| crystal | symmetry | functional | result |
|---|---|---|---|
| RhIr2Zn8 | Immm | DFT-r2SCAN | imaginary part of the interband dielectric function at 0.5 eV 48; imaginary part of the interband dielectric function at 0.75 eV 30; imaginary part of the interband dielectric function at 1 eV 29; imaginary part of the interband dielectric function at 1.25 eV 27; imaginary part of the interband dielectric function at 1.5 eV 22; imaginary part of the interband dielectric function at 2 eV 18 |
| La2AuGa3 | Pmm2 | DFT-r2SCAN | nearest-neighbour spacing d(Ga–Ga) 2.50 Å; distance between the nearest gold and gallium atoms 2.56 Å; distance between the nearest lanthanum and gallium atoms 3.31 Å; distance between the nearest lanthanum and gold atoms 3.33 Å |
| Y4SeS2 | R-3m | DFT-r2SCAN | cell volume per atom 24.2 Å³ per atom |
| BaIn2Sn2 | I4/mmm | DFT-r2SCAN | imaginary part of the interband dielectric function at 0.5 eV 24; imaginary part of the interband dielectric function at 0.75 eV 10; imaginary part of the interband dielectric function at 1 eV 7.3; imaginary part of the interband dielectric function at 1.25 eV 8.2; imaginary part of the interband dielectric function at 1.5 eV 17; imaginary part of the interband dielectric function at 2 eV 23 |
| Sc3IrGa3Sn2 | P-62m | DFT-r2SCAN | magnitude of CQ(Ga) 39.6 MHz; highest zero-field quadrupole resonance frequency of the Ga nuclei 19.9 MHz; main component Vzz of the EFG tensor at Sn -14.0 ×10²¹ V/m²; Sn quadrupolar asymmetry parameter ηQ 0.00 |
| Y2Pt4AlSn3 | P-4m2 | DFT-r2SCAN | unscreened intraband plasma energy 4.74 eV; lowest principal unscreened plasma frequency 3.81 eV; lowest plasmon energy 14.37 eV; quasi-static Q_LSPR (−ε1/ε2) at 633 nm 0.28; solar absorptance of an opaque sample 42 %; luminous transmittance of a 10 nm thick film 43 % |
| SrGa2Ge2 | P-3m1 | DFT-r2SCAN | magnitude of CQ(Ga) 11.2 MHz; highest zero-field quadrupole resonance frequency of the Ga nuclei 5.61 MHz; main component Vzz of the EFG tensor at Ge -2.99 ×10²¹ V/m²; Ge quadrupolar asymmetry parameter ηQ 0.00; magnitude of CQ(Ge) 14.2 MHz; highest zero-field quadrupole resonance frequency of the Ge nuclei 2.36 MHz |
| fcc rubidium | - | DFT-r2SCAN | reflectance at 450 nm 67 %; reflectance at 550 nm 78 %; reflectance at 633 nm 86 %; reflectance at 650 nm 87 % |
| C6H16F2N2O6SU | P-1 | r2SCAN+rVV10 | second-order elastic constant C44 7.3 GPa; second-order elastic constant C55 10.5 GPa; second-order elastic constant C66 13.4 GPa; second-order elastic constant C14 -3.5 GPa; second-order elastic constant C15 2.2 GPa; second-order elastic constant C16 -1.6 GPa |
| Y4GeSb2Te | P2/m | r2SCAN+rVV10 | Y 4d electron count per atom (filled states) 2.0; occupied Y 4d band centre relative to EF -2.53 eV; Ge 4s electron count per atom (filled states) 1.4; occupied Ge 4s band centre relative to EF -7.78 eV; Ge 4p electron count per atom (filled states) 3.3; occupied Ge 4p band centre relative to EF -1.36 eV |
| TlBi2 | P6/mmm | r2SCAN+rVV10 | main component Vzz of the EFG tensor at Bi -9.89 ×10²¹ V/m²; Bi quadrupolar asymmetry parameter ηQ 0.00; magnitude of CQ(Bi) 101 MHz; highest zero-field quadrupole resonance frequency of the Bi nuclei 16.8 MHz |
| Cs2RbK3I6 | C2/m | r2SCAN+rVV10 | average atomic basin volume of cesium from Bader analysis 41.2 Å3; average atomic basin volume of rubidium from Bader analysis 31.5 Å3; average atomic basin volume of potassium from Bader analysis 23.5 Å3; average atomic basin volume of iodine from Bader analysis 63.8 Å3 |
| CaScPuO6 | P-31c | DFT-HSE06 | calculated minimum direct band gap 3.12 eV |
| Ir6Zn5Sn | Immm | DFT-r2SCAN | average Bader charge of Ir -0.71 e; average Bader charge of Zn 0.63 e; average Bader charge of Sn 1.11 e |
| Sc2PdGa8 | P4/mmm | DFT-r2SCAN | heat of formation -0.50 eV atom⁻¹ |
| Ba2RuPtP | P4/nmm | r2SCAN+rVV10 | reflectance at 450 nm 39 %; reflectance at 550 nm 34 %; reflectance at 633 nm 31 %; reflectance at 650 nm 31 % |